{"formula": "InAl5N4P2", "sg": "Cm", "case": "Fe at the Al position (Fe(Al)) (site 3 of 5), 1-in-15 replacement", "xc": "DFT-r2SCAN", "average DOS within approximately ±0.4 eV of the Fermi level [states/eV per atom]": 0.080, "spin polarization near the Fermi level [%]": -34.64, "net spin magnetic moment per cell [μB]": 3.573, "maximum local spin moment [μB]": 3.312}
{"formula": "Zr2SnPtSe8", "sg": "P3m1", "case": "neutral Se vacancy (site 1 of 8), 36-atom cell", "xc": "rVV10", "average DOS within approximately ±0.4 eV of the Fermi level [states/eV per atom]": 0.342}
{"formula": "Sr3Sn4Sb", "sg": "I4/mcm", "case": "neutral Sr vacancy (11-fold site), 32-atom cell", "xc": "optB88-vdW", "average DOS within approximately ±0.4 eV of the Fermi level [states/eV per atom]": 0.413}
{"formula": "AuAg2S2", "sg": "I4/mmm", "case": "N at the S position (N(S)), 1-in-10 replacement", "xc": "HISS", "average DOS within approximately ±0.4 eV of the Fermi level [states/eV per atom]": 0.210}
{"formula": "Ta2MnCo", "sg": "P4/mmm", "case": "neutral Ta-site vacancy (V(Ta)), 32-atom host supercell", "xc": "DFT-PBEsol", "average DOS within approximately ±0.4 eV of the Fermi level [states/eV per atom]": 0.764, "spin polarization near the Fermi level [%]": 9.47, "net spin magnetic moment per cell [μB]": 9.39, "maximum local spin moment [μB]": 1.179}
{"formula": "Nb2Mo3S7Se3", "case": "neutral S vacancy (site 6 of 7) in a sheet, 30-atom cell", "xc": "DFT-PBEsol", "average DOS within approximately ±0.4 eV of the Fermi level [states/eV per atom]": 0.445}
{"formula": "SrSnS2F", "sg": "P4/nmm", "xc": "r2SCAN+SOC", "average DOS within approximately ±0.4 eV of the Fermi level [states/eV per atom]": 0.168}
{"formula": "Sc6Sb3AsSe2", "sg": "C2/m", "case": "neutral Sb-on-Se antisite (Sb(Se)), 36-atom host supercell", "xc": "MGGAC", "average DOS within approximately ±0.4 eV of the Fermi level [states/eV per atom]": 0.322}
{"formula": "Ni3S4", "sg": "I41/amd", "case": "Mn at the Ni position (Mn(Ni)) (4-fold site), 1-in-12 replacement", "xc": "DFT-r2SCAN", "average DOS within approximately ±0.4 eV of the Fermi level [states/eV per atom]": 0.554}
{"formula": "LaZr2Ir2", "sg": "I4/mmm", "case": "neutral Zr-site vacancy (V(Zr)), 25-atom host supercell", "xc": "r2SCAN+SOC", "average DOS within approximately ±0.4 eV of the Fermi level [states/eV per atom]": 0.775}
{"formula": "Zr4Nb2C3N3", "sg": "C2/m", "case": "W at the Zr position (W(Zr)), 1-in-12 replacement", "xc": "DFT-HSE06", "average DOS within approximately ±0.4 eV of the Fermi level [states/eV per atom]": 0.209}
{"formula": "Mg5YPt", "sg": "Cmcm", "case": "Cu at the Pt position (Cu(Pt)), 1-in-6 replacement", "xc": "SOGGA11", "average DOS within approximately ±0.4 eV of the Fermi level [states/eV per atom]": 0.488}